LiInZr2S6 (I41/amd)
functional: HSE06
calculated smallest valence-to-conduction band separation at the same k-point: 2.08 eV

TlGaO3 (P63/mmc)
functional: HSE06
formation energy per atom: -1.2 eV atom⁻¹

Y3Nb2Si3 (P63/mcm)
functional: r2SCAN
D$_{calc}$: 5.47 g cm⁻³
cohesive energy: 5.56 eV atom⁻¹
DOS at the Fermi level: 0.493 per eV per atom

DyRh2B2 (I4/mmm, no. 139)
functional: r2SCAN
bulk modulus K: 128 GPa

LaBi$_2$O$_3$N (#11)
functional: r2SCAN+rVV10
formation energy per atom: -1.6 eV atom⁻¹

NaLa$_2$Zr$_2$Ta$_3$S$_{10}$ (#8)
functional: r2SCAN
volume per atom: 21 Å^3/atom

KFe3(SO4)2(OH)6 (R-3m)
functional: r2SCAN+U
G-modulus: 40 GPa
tensile modulus: 95 GPa

R-Nb$_2$O$_5$
functional: r2SCAN
ion-clamped dielectric constant (r²SCAN): 4.81

HgCd$_5$Te$_6$ (#157), (2$\bar{1}$$\bar{1}$3) surface
functional: r2SCAN+rVV10
surface energy σ: 0.4 J/m2

AgVO4 (C2/c)
functional: r2SCAN
magnetic moment per atom: 0.0 μB/atom

Li$_2$Sn$_3$O$_7$ (#2)
functional: G₀W₀@r2SCAN (with r2SCAN's spin-orbit coupling added)
minimum vertical band gap from one-shot GW with spin-orbit coupling: 4.83 eV
smallest vertical gap minus band gap by single-shot GW including spin-orbit effects: 0.10 eV

PdInTe$_4$ (#10)
functional: r2SCAN+rVV10
D$_{calc}$: 7.49 g cm⁻³
energy relative to competing phases: 50 meV/atom
cohesive energy: 3.15 eV atom⁻¹
DOS at the Fermi level: 0.36 per eV per atom

Ga$_3$RhO$_6$ (#11)
functional: r2SCAN
formation energy per atom: -1.8 eV atom⁻¹

Y$_2$GaIrW$_2$O$_{12}$ (#4)
functional: r2SCAN
D$_{calc}$: 7.94 g cm⁻³
energy relative to competing phases: 37 meV/atom
cohesive energy: 6.34 eV atom⁻¹

ErRh3Si2 (P6_3/mmc, no. 194)
functional: r2SCAN
remark: 4f moments left out
magnetic moment per atom: 0.0 μB/atom

Ba$_3$Sn$_2$Te$_6$ (#167)
functional: HSE06
calculated bandgap energy: 1.5 eV